Q: What does r2SCAN give for LiMgZnBeScSe5 (Pm)?
A: The theoretical electronic band gap is 1.6 eV.

Task: estimate the r2SCAN+U result for Zn5Ni24FeO30 (C2/m).
Answer: theoretical electronic band gap 1.9 eV